First-principles data

[SevenNet-l3i5 (machine-learned potential)] Ge4SSe2Te (space group P2/m, #10): formation energy = -0.15 eV atom⁻¹
[DFT-PBEsol] MgTaCo2 (space group Fm-3m, #225), keeping the MgTaIr2 lattice: R(589 nm) = 55.18 %, index of refraction n for 589 nm light = 3.826, Im(ñ) at 589 nm = 3.294, index of refraction n for 193 nm light = 1.384, Im(ñ) at 193 nm = 1.955
[DFT-PBEsol] Co5Ge3 (space group Cmmm, #65), (010) biaxial strain, ε = +2.4%: a-axis lattice constant = 6.642 Å, lattice parameter b = 7.342 Å, cell length c = 3.784 Å, volumetric mass density = 9.224 g cm⁻³, average distance from each atom to its closest neighbor = 2.414 Å, smallest first-neighbour distance of cobalt = 2.355 Å
[DFT-HSE06] Hf3Nb3Ir2 (space group Pmm2, #25): formation energy = -0.51 eV atom⁻¹
[PET-OMat-S+D3(BJ) (machine-learned potential)] SiO2 (space group P-3m1, #164): c44 = 8.95 GPa, ν (Hill average) = 0.256 [lab value: SiO2 (amorphous): Poisson's ratio 0.17]
[DFT-PBEsol] Hf5Al4 (space group P63/mcm, #193): bulk modulus = 116 GPa
[DFT-r2SCAN] InSb2Se (space group P-1, #2): formation energy = -0.28 eV atom⁻¹
[DFT-PBEsol] PbNb6S16 (space group Amm2, #38): V/N = 22.0 Å³/atom
[DFT-HSE06] GdAu2Li (space group Fm-3m, #225): net spin moment = 1.86 Bohr magnetons per atom
[PBEsol+D3] KSbBr4 (space group C2/m, #12): V/N = 31.8 Å³/atom
[HSEsol] CaLaRh4Ge4 (space group P4/mmm, #123): electronic DOS in a window of about ±0.2 eV centered on the Fermi energy = 0.295 states/eV per atom
[DFT-HSE06] CuV2O6 (space group P-1), -1.6% biaxial strain in the (001) plane: calculated band gap = 3.50 eV